Re substituting for Mo at the Σ3 (111)[1-10] symmetric tilt grain boundary in bcc Mo, one Re atom per 0.17 nm² of boundary, pulled along its normal at 0 K with the lateral lattice held, 30-site bicrystal 4.5 Å across at its narrowest with boundaries 14 Å apart, strain counted from the clean bicrystal's length, tension positive by RPBE (remark: not fully relaxed) -> normal stress (at 18.75% strain) 21.0 GPa, normal stress (at 19.5% strain) 20.1 GPa, normal stress (at 21% strain) 22.8 GPa